{"formula": "TiNb3C2P2", "sg": "P3m1", "case": "(11-20) surface, 4.9 Å film", "xc": "LDA", "work function [eV]": 4.3}
{"formula": "AgW", "sg": "Cmme", "case": "(110)-oriented surface, 10.3 Å thick film", "xc": "HSEsol", "work function [eV]": 4.4}